CuTlSe2 (I-42d), (110) surface, 6.2 Å film by r2SCAN => mean distance to the nearest neighbour 2.410 Å, distance between the film's outermost nuclei 4.512 Å, shortest distance between two atoms 2.308 Å
NaLiCO3 (C2/m) by PBEsol (remark: doubtful) => lattice constant c 5.915 Å
SnSi3Ge4 (Cm), neutral Ge vacancy defect (v_Ge) (site 8 of 8), 48-atom cell, from the pure elements by WC (remark: doubtful: it includes the strain energy of another functional's geometry) => formation energy 0.54 eV
orthorhombic GeS, Br on the S site (Br_S), under +1.2% of biaxial strain in the (100) plane, 25% Br by LDA => computed widest gap near the Fermi level 0.269 eV, computed gap between filled and empty levels 0.000 eV; vs measured: undoped GeS (B16, Pnma): band gap = 1.77 eV
Bi2O2Te (I4/mmm), (101) facet, 11.4 Å film by PBEsol => electron affinity 3.39 eV
CuNi (P4/mmm), (110) facet, 5.3 Å film by PET-OMat-S (machine-learned potential) => surface energy 2.04 J/m²
beta-MoNi4, (001) facet, 3.5 Å film by PBEsol => density of states within about 0.2 eV of the Fermi level 1.336 states/eV per atom
BaSrBi (Imm2), (100) facet, 10.3 Å film by PBEsol => work function 2.37 eV
NbV2Si6 (C222) by PET-OMAD-S (machine-learned potential) (remark: without LO-TO splitting) => highest zone-center phonon 425 cm⁻¹
GeSi3 (Pmma), P on the Si site (P_Si) (site 3 of 3), 1 in 24 by LDA (remark: doubtful) => substitution energy 0.14 eV
Zn2HfSnO6 (R3), Sb on the Sn site (Sb_Sn), 1 in 4 by PBE => lattice constant a 5.356 Å, lattice constant c 14.45 Å, mean distance from the doped site to its 6 nearest neighbours 2.138 Å, change in volume per atom 0.883 %
L12 Fe3Ni (Pm-3m) by PBEsol => magnetic moment 1.55 μB per atom